DFT results

We ran r2SCAN+rVV10 on K<sub>5</sub>Cr<sub>2</sub>S<sub>6</sub> (space group No. 9) and found that its formation energy per atom is -1.19 eV/atom. When C<sub>32</sub>H<sub>30</sub>S<sub>2</sub> (space group No. 2) is calculated with r2SCAN+rVV10, the formation energy per atom is -0.01 eV/atom.